r²SCAN run on Ge at the Σ11 (332)[1-10] symmetric tilt grain boundary in bcc Mo, substituting for Mo 2.5 Å from the boundary plane, one solute atom per 0.93 nm² (remark: this method missed its lab check) finished: dopant or impurity segregation energy, bulk Mo substitutional site as zero (negative if trapped) = -0.23 eV
RPBE//rev-vdW-DF2 run on reaction Co(EtCp)2* → Co(EtCp)* + (EtCp)* on Co(0001) (remark: the path may rise further; only an estimate, as no saddle converged) finished: transition-state energy referenced to the vapor-phase reactant = 2.27 eV
ωB97M-V/C-PCM//B3LYP-D4 run on Si(OH)3–OSi(OH)2F + H2O (aqueous Si–O cleavage assisted by H3PO4, SiO2 cluster model), 3 further explicit waters, etchant at 1 mol/L, an alternative to the lowest path found, associative path (remark: this method missed its lab check) finished: largest free energy barrier at 25 °C measured from the reactants or any preceding minimum = 77.7 kJ/mol
LAK on r2SCAN geometries run on amorphous oxide of In and Ga in the atomic ratio 1:5, O atom (bonded to 3 Ga; 1.35 Å from the defect) at an O vacancy with two H 4.2 and 7.2 Å away (charge +2; as one H on metal and a hydroxyl; the missing O was bonded to 3 Ga; the metals nearest to the vacant site are Ga at 1.9 Å, Ga at 2.2 Å, Ga at 2.3 Å, Ga at 3.0 Å and Ga at 3.0 Å) (remark: such values missed their lab check; a learned potential made the glass) finished: ¹⁷O quadrupolar coupling constant C_Q = 4.59 MHz
HSE06 on r2SCAN geometries run on a-InGaZnO (In:Ga:Zn = 10:1:1), O atom (bonded to 2 In and 1 Ga; 2.87 Å from the defect) at interstitial H (charge -1; as H on metal; nearest metals In at 1.9 Å, In at 2.2 Å, Ga at 2.9 Å, Zn at 2.9 Å and In at 3.1 Å) (remark: such values missed their lab check; a learned potential made the glass; usually not the lowest form at this charge) finished: ¹⁷O quadrupolar coupling constant C_Q = 5.63 MHz
LAK on r2SCAN geometries run on amorphous In-Ga oxide (In:Ga = 1:1), O atom (bonded to 2 In and 2 Ga; 3.54 Å from the defect) at interstitial H (charge -1; as a hydroxyl; nearest metals Ga at 2.4 Å, Ga at 2.6 Å, Ga at 2.6 Å, In at 2.7 Å and In at 3.4 Å) (remark: such values missed their lab check; a learned potential made the glass; metals trap two of the electrons, and in HSE06 such forms are almost never as stable as charge +1) finished: ¹⁷O quadrupolar coupling constant C_Q = 1.23 MHz
PBEsol on r2SCAN geometries run on tetragonal niobium trialuminide (NbAl3) (I4/mmm), Be_Nb defect (remark: not checked against measurements) finished: heat of solution of beryllium (references: bulk Be and bulk Nb) = 3.57 eV
rev-vdW-DF2 with HSE06 band edges run on triclinic Ge4Se3S (P-1), Ti_Ge defect, an ordered alloy, on the 2i site with 1 S + 2 Se neighbours at a mean 2.53 Å, with the pure elements as reservoirs (remark: not checked against measurements) finished: formation energy ΔEf with the Fermi level at the center of the bandgap = -0.57 eV, most stable charge state with the Fermi level at midgap = 1 e
HSE06 ΔSCF on r2SCAN geometries run on amorphous oxide of In and Ga in the atomic ratio 2:1, O atom (neighbours In at 2.08 Å (which has 5 O), In at 2.15 Å (5 O), In at 2.24 Å (6 O)), defect-free, quenched sample 4 (remark: not checked against measurements; a learned potential made the glass) finished: O 1s XPS binding energy shift vs. the mean over O atoms in the defect-free film = -0.53 eV
RPBE ΔSCF on r2SCAN+rVV10 geometries run on (111)-oriented CoSi2 with a bare surface ending in the atomic planes Si, Co, Si, Cl atom (bonded to W) of intact adsorbed WOCl4, coverage 0.91 per nm² (remark: its lab check passed, but had no case like this; partly dissociated, with a bond stretched by over 18%; at best metastable, as a reacted form is lower; a charge-transfer final state, so the main line may lie higher) finished: Cl 2p3/2 core-level binding energy (CLBE, Fermi-level reference, aligned to one measured peak) = 198.13 eV
r2SCAN+rVV10 run on O vacancy near the interface of SiO2 on Si-strained Si0.5Ge0.5(001), 2.0 Å into the amorphous SiO2 from interface 1, total charge 0, reaction: Si-Si + HF → Si-F + H-Si (remark: one path at one site in one model; an end point may not be fully relaxed; more than one step, with one saddle converged; not checked against measurements) finished: energy at the top of the minimum-energy path relative to the unreacted neutral site and isolated HF = 0.70 eV
r2SCAN+rVV10 run on bare Cu(111), band of the antisymmetric C-H stretch of CH3 bonded to C (the higher in wavenumber of 2 such; one mode per cell) at the reacting site after the step EtSH → SEt* + H* (EtSH dissociates at a bond to H), 0.9 nm² cell (remark: not checked against measurements; the product may have lower forms) finished: infrared intensity I⊥ (per cell, field perpendicular to the surface plane) = 1.1 km/mol
HSE run on a-InGaZnO (In:Ga:Zn = 1:1:2), interstitial H (charge 0; as H on metal; nearest metals Zn at 1.7 Å, In at 2.2 Å, Zn at 2.4 Å, Zn at 2.6 Å and Zn at 3.2 Å) (remark: not checked against measurements; a learned potential made the glass; the structure isn't a minimum in HSE06) finished: energy above the mean of the adjacent charge states, positive if this form is never stable, only the hydride counted at -1 = 2.25 eV
r2SCAN+rVV10 run on initially bare GaN(10-10) with 1.0 N per nm² removed and 3 Br put in place of each, 0.99 nm² cell (remark: from a provisional projection) finished: mean ICOHP per Br–Ga bond, added Br with 1 Ga neighbours = -6.67 eV, mean Br-Ga bond order (ICOBI) for added Br bonded to 1 Ga = 0.94
optB88-vdW//rev-vdW-DF2 run on TiI4* → TiI3* + I* on C54-TiSi2(111), Si-terminated, 5.9 I nm⁻² precoverage, 1.36 nm² cell (remark: the same calculation in rev-vdW-DF2 missed its lab check on clean surfaces' barriers; the layer has a lower arrangement that the search missed; the surface itself rearranges; only an estimate, as no saddle converged) finished: activation barrier relative to the adsorbed reactant = 2.89 eV, transition-state energy referenced to the vapor-phase reactant = 2.09 eV
r2SCAN+rVV10 on r2SCAN geometries run on ordinary-density a-SiO2 from a bond-switching model, with one extra Rh atom, charge +1, mean over cells (remark: not checked against measurements; the glass is a bond-switching model) finished: barrier to diffuse 10 Å from its lowest-energy site = 0.74 eV
rev-vdW-DF2 run on (0001) face of bare titanium, ordered monolayer of the carboxylic acid C7H6O2 (R-COOH → RCOO* + ½ H2, R = phenyl), 4.49 molecules per nm², 2 per cell (remark: not checked against measurements; r2SCAN+rVV10's magnetism here may be an artefact) finished: substrate workfunction (WF) before SAM deposition = 4.60 eV
r2SCAN+rVV10 run on hexafluorobutadiene adsorbed on chlorinated monoclinic HfO2(-111), with 2.3 terminal Cl and 6.9 bridging Cl per nm², coverage 0.76 per nm², intact finished: substrate deformation energy E_def,sub = 0.00 eV, adsorbate deformation energy = 0.00 eV, interaction energy between the distorted adsorbate and distorted surface = -0.47 eV, non-local dispersion part of the adsorption energy = -0.32 eV
r²SCAN run on a-InGaZnO (In:Ga:Zn = 1:2:1), O atom (bonded to 1 In and 2 Ga; to 2 In and 2 Ga without the defect; 2.82 Å from the defect) at an O vacancy (charge 0; the missing O was bonded to 2 Ga and 2 Zn; nearest metals Ga at 1.3 Å, Zn at 1.8 Å, Zn at 2.0 Å, Ga at 2.4 Å and Ga at 3.2 Å) (remark: such values missed their lab check; a learned potential made the glass; includes a lasting rearrangement of the glass) finished: ¹⁷O quadrupolar coupling constant C_Q = -4.48 MHz, EFG asymmetry parameter η = 0.82
HSE run on amorphous HfO2 on an amorphous InGaZn4O7 substrate, O atom (bonded to 3 Zn at 1.91 to 2.21 Å and 1 In at 2.17 Å; 3.7 Å from the defect's centre; 2.8 Å into the amorphous InGaZn4O7 from the interface) at an O vacancy with added 2 H (charge +2; 1.4 Å into the amorphous InGaZn4O7 from the interface) in a stack (remark: one small model of the interface; includes a wider rearrangement of the stack; atoms move off their sites) finished: IAO-derived net atomic charge q(O) in the ground state = -1.25 e
binary-encounter-Bethe (BEB) theory on G0W0 levels//ωB97X-D3(BJ) run on gaseous SbMe, name: methylantimony (remark: not checked against measurements) finished: electron-impact ionization rate constant (Maxwellian EEDF, Te = 2 eV) = 7.5e-16 m³/s, electron-impact ionization rate constant (Maxwellian EEDF, Te = 3 eV) = 4.3e-15 m³/s, electron-impact ionization rate constant (Maxwellian EEDF, Te = 5 eV) = 2.1e-14 m³/s, electron-impact ionization rate constant (Maxwellian EEDF, Te = 10 eV) = 8.1e-14 m³/s
r2SCAN ΔSCF on HSE06 geometries run on HfO2/Si(001), O atom (bonded to 3 Hf at 2.01 to 2.25 Å; 0.4 Å from the defect's centre; 5.1 Å into the amorphous HfO2 from the interface) at an O vacancy (charge +2; 5.3 Å into the amorphous HfO2 from the interface) in a stack (remark: atoms' shifts narrowly missed their lab check; one small model of the interface; includes a wider rearrangement of the stack; atoms move off their sites; the defect has rebonded away from its first site; not converged with the cell's size) finished: defect-induced shift in the O 1s binding energy of the same atom = 0.72 eV
r2SCAN+rVV10//rev-vdW-DF2 run on Nb(CH3)3Cl2 adsorbed on I-precovered (5.2 nm⁻²) Si-terminated NbSi2(10-12), 1.53 nm² cell (remark: the same calculation in rev-vdW-DF2 missed its lab check on clean surfaces) finished: adsorption energy E_ads (negative = bound) = -0.69 eV
binary-encounter-Bethe (BEB) theory on G0W0 levels//ωB97X-D3(BJ) run on gaseous MoCl5, name: molybdenum pentachloride (remark: not checked against measurements) finished: total ionization cross section at an incident electron energy of 10 eV = 0.0231 Å², total ionization cross section at an incident electron energy of 12 eV = 0.440 Å², total ionization cross section at an incident electron energy of 15 eV = 3.08 Å², total ionization cross section at an incident electron energy of 20 eV = 8.64 Å², total ionization cross section at an incident electron energy of 30 eV = 15.7 Å², total ionization cross section at an incident electron energy of 50 eV = 21.0 Å²
PBEsol ΔSCF on r2SCAN+rVV10 geometries run on (2×2)-O/Ru(0001) (0.25 ML, hcp hollow), C atom (bonded to 2 H, C and P) of intact adsorbed BuPO3H2, coverage 0.57 per nm² (remark: its lab check passed, but had no case like this) finished: C 1s core-level binding energy (CLBE, Fermi-level reference, aligned to one measured peak) = 285.08 eV
LDA + Kubo-Greenwood on PBEsol geometries run on cubic AlZr3 (Pm-3m), randomly distributed Zr_Al substitutional defects, 5.8 per 100 lattice sites, or 23% of the Al sites, atoms at rest, averaged over directions finished: residual resistivity ρ0 = 73.5 μΩ·cm, ratio of residual resistivity ρ0 to defect content = 13 μΩ cm per % of sites
RPBE on rescaled r2SCAN geometries run on cubic purple plague (AuAl2) (Fm-3m), free-standing (110) nanofilm (thickness 2.97 nm), 14 atomic layers, 300 K, current along [1-10] (remark: not checked against measurements) finished: ballistic conductance per unit width at E − EF = -0.2 eV = 24.8 G₀/nm, ballistic conductance per unit width at E − EF = -0.1 eV = 24.6 G₀/nm, ballistic conductance per unit width at E − EF = +0.1 eV = 23.9 G₀/nm, ballistic conductance per unit width at E − EF = +0.2 eV = 22.1 G₀/nm
rev-vdW-DF2 run on SiH3 adsorbed on Si-terminated PtSi(011) (axes b < a < c) with 5.1 F per nm² adsorbed beforehand, 1.58 nm² cell finished: d(Si_ads–Pt_surf), shortest = 2.48 Å, adsorbate Si–H bond length = 1.49 Å
rev-vdW-DF2 on r2SCAN+rVV10 geometries run on GeS2 glass, one Xe atom, at one cell's lowest site, centred 3.81 Å from the nearest atom of the undisturbed glass, closest contact Xe to S 3.88 Å (remark: not checked against measurements; a learned potential made the glass) finished: ΔE_sol (free gas → dissolved state, negative if exothermic) = -0.39 eV
RPBE run on Mn on Al sites at the coincidence-matched interface of N-terminated wurtzite AlN(000-1) with Al3Sc(111), one solute atom per 1.16 nm², matched at 4:13 surface cells, rotated by 13.9°, AlN strained by 3.2% and 3.2% (remark: the same calculation in r2SCAN missed its lab check; an idealized interface, with no sites tried inside the AlN; the conductor would break within itself first; the fracture surfaces are metastable) finished: Δ(2γ_int) per solute atom in the Rice-Wang model, solute on the Al3Sc fracture surface (negative = embrittling) = 0.35 eV
r²SCAN run on amorphous oxide of Ga and Zn in the atomic ratio 2:1, O atom (bonded to 3 Ga and 1 Zn; to 2 Ga and 1 Zn without the defect; 3.85 Å from the defect) at interstitial H (charge -1; as H on metal; nearest metals Ga at 1.5 Å, Zn at 2.4 Å, Ga at 2.5 Å, Ga at 2.9 Å and Ga at 3.3 Å) (remark: such values missed their lab check; a learned potential made the glass; usually not the lowest form at this charge) finished: ¹⁷O quadrupolar coupling constant C_Q = 3.18 MHz, EFG asymmetry parameter η = 0.15
DFT-LDA run on bilayer of boron phosphide on WSSe (S-W-Se from the bottom) sliding from AbA Bc to AbA Ca stacking, sites lettered from the bottom, anions in capitals, strained to a common lattice (remark: not checked against measurements; the LDA lacks long-range dispersion) finished: interlayer binding energy (in AbA Bc stacking) = 13.77 meV/Å²